Au$_3$TeBr (R3m, No. 160) / HSE06 / theoretical bandgap energy 2.5 eV
CsCrCl3 (Cc) / r2SCAN+U / theoretical bandgap energy 1.1 eV
K$_3$CrF$_6$ (Fm$\bar{3}$m, No. 225) / r2SCAN+U / theoretical bandgap energy 4.3 eV
Cr$_3$RhN (Pm$\bar{3}$m, No. 221) / PBE / theoretical bandgap energy 0.0 eV